[DFT (PBEsol)] (100)-oriented tetragonal AgNiCo2 surface (I4/mmm), 3.6 Å film: electron work function = 4.59 eV
[r2SCAN meta-GGA] (100)-oriented monoclinic AgSbSe3 surface (C2/m), 6.8 Å film (remark: doubtful): electron work function = 5.29 eV
[r²SCAN+rVV10] (110)-oriented tetragonal Cu2Ni3Co surface (P4mm), 3.5 Å film: electron work function = 4.88 eV
[r2SCAN meta-GGA] (0001)-oriented hexagonal GaCu3Au3 surface (P6_3/m), 9.0 Å film: electron work function = 5.05 eV